Calculated properties

* tetragonal B2PAs in P-4m2: r2SCAN calculated bandgap 1.29 eV
* HfTi3Si2Ge2 in Pm, at 3 GPa: WC calculated bandgap 0.00 eV